Simulation summary

[HSE06 on r2SCAN geometries] amorphous InGaZnO4, In atom (neighbours O at 2.15, 2.16, 2.20, 2.21, 2.26 and 2.35 Å; nearest metal Zn at 3.16 Å; 5.27 Å from the defect) at an O vacancy (charge +1; the missing O was bonded to 2 In and 2 Zn; nearest metals Zn at 1.9 Å, In at 2.1 Å, In at 2.4 Å, Ga at 3.0 Å and Zn at 3.4 Å) (remark: not checked against measurements; a learned potential made the glass; it may ionize in a larger cell; this method's Ga and In couplings were 30 to 70% too small in two measured radicals; the isotropic part lacks core polarization; this form is never the stable one in HSE06): isotropic ¹¹⁵In hyperfine coupling = 77.2 MHz, principal ¹¹⁵In hyperfine value (smallest in size) = 76.4 MHz, principal ¹¹⁵In hyperfine value (middle in size) = 76.5 MHz, principal ¹¹⁵In hyperfine value (largest in size) = 78.7 MHz